Ag3Al3AuSb in Pmm2, #25 by GGA-PBE -> electronic density of states near the Fermi level (within about 0.2 eV) 0.338 states/eV per atom
TiZr2TaSi4 in Pmmm, #47 by r²SCAN -> electronic density of states near the Fermi level (within about 0.2 eV) 0.455 states/eV per atom
Cu2CdGeO4 in P-3m1, #164 by GGA-PBE -> electronic density of states near the Fermi level (within about 0.2 eV) 0.505 states/eV per atom, spin polarization around the Fermi energy -35.20 %, max. atomic spin moment ms 0.196 μB
AuGaSSe, sheet, on the lattice of InGaSSe by PBEsol+D3(BJ) -> electronic density of states near the Fermi level (within about 0.2 eV) 0.595 states/eV per atom
Zr3NbC4 in R-3m, #166, +2% biaxial (0001) strain at constant perpendicular cell length by GGA-PBEsol -> electronic density of states near the Fermi level (within about 0.2 eV) 0.277 states/eV per atom, elastic strain energy 17.89 meV per atom, average in-plane stress (σxx + σyy)/2 (tensile > 0) 11.40 GPa
Cd2AsF in R3m, #160, at 2 gigapascals by GGA-PBE (remark: doubtful) -> electronic density of states near the Fermi level (within about 0.2 eV) 0.030 states/eV per atom
InSbPAs in Pmm2, #25, at the lattice parameters of InGaPAs by GGA-PBEsol -> electronic density of states near the Fermi level (within about 0.2 eV) 0.487 states/eV per atom
MoF in Fm-3m, #225, at 10 gigapascals by SCAN -> electronic density of states near the Fermi level (within about 0.2 eV) 1.088 states/eV per atom, mean Fermi speed 3.957 10⁵ m/s
Ag3Cd3Sn2 in Pmm2, #25, under +2.25% shear between [001] and [100] by GGA-PBEsol -> electronic density of states near the Fermi level (within about 0.2 eV) 0.320 states/eV per atom, elastic strain energy 0.490 meV per atom, shear stress τ 0.355 GPa
AuSbTe2 in R3m, #160, -4.5% isotropic strain within the (11-20) plane by GGA-PBE -> electronic density of states near the Fermi level (within about 0.2 eV) 0.560 states/eV per atom, average in-plane stress (σxx + σyy)/2 (tensile > 0) -4.174 GPa
NiSi in Pmmn by SCAN -> electronic density of states near the Fermi level (within about 0.2 eV) 0.254 states/eV per atom, mean Fermi speed 6.174 10⁵ m/s
TiNi3GeSi3 in Pm, #6, +1.5% isotropic strain within the (001) plane by GGA-PBE -> electronic density of states near the Fermi level (within about 0.2 eV) 0.611 states/eV per atom, elastic strain energy 2.912 meV per atom, average in-plane stress (σxx + σyy)/2 (tensile > 0) 2.218 GPa